| Formula | Symmetry | Case | Theory | Remark | Result |
|---|---|---|---|---|---|
| interstitial Sc atom in sp²-bonded a-BN | - | mean of per-cell minimum-energy sites | r2SCAN+rVV10 on r2SCAN geometries | not checked against measurements; the glass is a bond-switching model; the guest binds to a flaw of the glass in some cells; an electronic state is unsure; charge or spin leaves the guest in some cells; inside a band | (2+/+) CTL above the VBM -0.02 eV |
| α-quartz silica | - | H–S complex (H_i–S_O), most stable geometry for each charge state | HSE06 | not checked against measurements | V_rel (q = -1, EF = VBM) 34.9 Å³; relaxation volume for q = -1, EF at the CBM 18.1 Å³; formation energy shift per percent of tensile biaxial (001) strain, q = -1, at EF = EV -132 meV/%; strain derivative of the defect formation energy for uniaxial stress along [100] (tensile strain positive), charge state -1, EF at the VBM, minimum over defect orientations -81 meV/%; maximum strain derivative of the defect formation energy over orientations, uniaxial tension along [100], charge state -1, Fermi level at the VBM -38 meV/% |
| CCO* → C2* + O* on Ir(100) | - | - | rev-vdW-DF2 | not checked against measurements | reaction energy for separately adsorbed reactants and products 0.97 eV |
| Re5 cluster on Ta(110) | - | putative global minimum, unreacted with the surface | r2SCAN+rVV10 | this method missed its lab check; the program warned about an electronic state | dissociation energy for loss of one atom as an isolated adatom 0.40 eV |
| O2 adsorbed on bare W-terminated WC(0001) | - | 1.14 intact molecules per nm² | vdW-DF2 | the same calculation in r2SCAN+rVV10 missed its lab check; at best metastable, as a reacted form is lower in r2SCAN+rVV10 | binding energy to the surface (negative if bound) -1.20 eV |
| free-standing (0001) film of 4 cation layers cut from hexagonal (P-3m1) La2O3 | - | 2 oxygen atoms added as peroxide on each side per 53 Å² cell, 2×2 in-plane supercell, Miller indices from a 3.9×3.9×6.1 Å cell | HSE06 on r2SCAN+rVV10 geometries | this method missed its lab check; the k-mesh can miss a band edge | IP (bulk VBM, average of both sides) 6.13 eV |
| zircon-type ZrSiO4 | - | F–Al complex (FO–AlSi), charge -1, spin 1/2, about Cs symmetry, nucleus: Al with 3 O at 1.70 to 1.71 Å and 1 F at 1.74 Å, part of the defect, 3.86 Å from the atom with the most spin | PBEsol on HSE06 geometries | - | Voronoi atomic spin population ρ 0.000 electrons |
| cyclo[CH(SiCl2)CHCHCHCH] adsorbed on Si/Ti-terminated C54-TiSi2(131) (axes a < b < c) | - | - | rev-vdW-DF2 | some starts fell apart, so it may be short-lived | shortest Si-Ti distance (adsorbate Si, surface Ti) 2.52 Å; shortest bond between an Si atom of the adsorbate and an Si atom of the surface 2.86 Å; shortest Cl-Ti distance (adsorbate Cl, surface Ti) 2.42 Å; shortest C-Si distance (adsorbate C, surface Si) 1.97 Å; shortest C-Ti distance (adsorbate C, surface Ti) 2.23 Å; longest Cl–Si bond in the adsorbed species 2.36 Å |
| wurtzite GaN | P63mc | F on N's site next to Ge on Ga's site, in its lowest form at each charge | HSE06 | the pair may not be bound; not checked against measurements | (3+/+) CTL above the VBM 1.48 eV; dε(+3/+1)/dP, referenced to the VBM -10 meV/GPa; pressure dependence of the (+3/+1) level depth below EC, d(EC − ET)/dP 48 meV/GPa |
| the gas-phase oxidative addition Ru(PF3)4 + H2 → RuH2(PF3)4 | - | - | PW6B95-D3(BJ)//ωB97X-D3(BJ) | the same calculation in ωB97M-V missed its lab check on transition metals' reaction enthalpies | heat of reaction ΔH at 298 K -145.2 kJ mol⁻¹ |
| gas-phase silylation Ni(Me-amd)2 + SiH4 → Ni(Me-amd)(SiH3) + HMe-amd | - | HMe-amd: N,N'-dimethylacetamidine, Me-amd: N,N'-dimethylacetamidinate | ωB97M-V//ωB97X-D3(BJ) | not checked against measurements; the saddle lies below the separated products | enthalpy barrier at 298 K with respect to the free reactants on the triplet potential energy surface 88.8 kJ mol⁻¹ |
| a-In-Zn-O (cation ratio In:Zn = 1:5) | - | Zn atom (bonded to 4 O; 2.38 Å from the defect) at interstitial H (charge +1; as a hydroxyl; nearest metals Zn at 2.3 Å, Zn at 2.4 Å, Zn at 2.5 Å, Zn at 2.5 Å and Zn at 2.8 Å) | LAK on r2SCAN geometries | such values missed their lab check; a learned potential made the glass | ⁶⁷Zn NMR quadrupolar coupling parameter C_Q 21.5 MHz |